Within r²SCAN+rVV10, SrYAuTe3 in Cmcm is found to have an electric field gradient (EFG) V$_{zz}$ at strontium nuclei of -1.92 ×10²¹ V/m², an electric field gradient asymmetry η at the strontium nucleus of 0.02, a magnitude of the Sr quadrupole coupling constant of 14.1 MHz, a highest pure quadrupole resonance frequency of strontium of 2.35 MHz, an electric field gradient (EFG) V$_{zz}$ at yttrium nuclei of 2.34 ×10²¹ V/m² and an electric field gradient asymmetry η at the yttrium nucleus of 0.98.